BaCu₂GaS₄ (I4̄2m) was studied in DFT-PBEsol (remark: doubtful), where its electrical resistivity at 300 K equals 145.9 μΩ cm.

ordered Zn₀.₅Cd₀.₅SnPAs (C2) was studied in DFT-PBEsol (remark: without LO-TO splitting), where its ω_max(Γ) equals 322 1/cm.

CaCo₂O₆ (P3̄1m) (under uniaxial strain of +1.5% in the [112̄0] direction) was studied in DFT-HSE06, where its net spin moment equals 0.44 μB/atom.

Ca2ThS4 (Cmmm) (-3% uniaxial strain along [001]) was studied in DFT (LDA), where its strain energy E_s equals 6.971 meV/atom and its tension-positive uniaxial stress equals -2.833 GPa.

Within DFT-PBEsol, GaAlSSe₂ (Cc) ((001) plane strained biaxially by -4.5%, remaining dimensions unchanged) is found to have a computed minimum direct energy gap of 2.017 eV.

HfSi₂ (P6₂22) was studied in r2SCAN+rVV10, where its mean density of states in a window of roughly ±0.2 eV centred on E_F equals 0.326 states/eV per atom.

ordered Sc₀.₅Al₀.₅N (P4/nmm) was studied in MS-PBEl, where its formation enthalpy equals -1.45 eV/atom.

Within DFT-r2SCAN, Sc₂SiGeO₇ (Cm) (under biaxial strain of -2.25% in the (001) plane) is found to have a unit-cell parameter a of 6.380 angstrom, a lattice parameter b of 8.405 angstrom, a unit-cell edge length c of 4.897 angstrom, a crystallographic density D_x of 3.906 g/cm³, a mean nearest-neighbor separation of 1.741 angstrom and a shortest center-to-vertex distance in the Ge coordination polyhedron of 1.742 angstrom.

Within DFT-r2SCAN, HfZrCu (I4mm) is found to have a basal-plane ρλ of 15.23 10⁻¹⁶ Ω m² and an out-of-plane (c-axis) ρλ product of 28.88 10⁻¹⁶ Ω m².

Within DFT-HSE06, LaNiAs (I4₁md) is found to have a K_0 of 104 GPa.

Within DFT-r2SCAN, Ni7Al (I4/mmm) is found to have a net spin moment of 0.47 μB/atom.

Within DFT (LDA), ordered AlTe₀.₅Se₀.₂₅S₀.₂₅ (R3m) is found to have a m_e* of 0.39 m₀.